Formula & Theory & Remark & Result \\
\hline
Ba0.5Hf0.5Ox glass & r²SCAN & a learned potential made the glass & static k value 15.2 \\
Si0.68Ba0.16Al0.1P0.06Ox glass & r²SCAN+rVV10 & a learned potential made the glass & mass density 2.956 g/cm^3; modulus of elasticity in tension 61.2 GPa; ⟨CN_cation⟩ 4.61; mean bond distance 1.961 Å; formation energy E_f -3.03 eV atom⁻¹ \\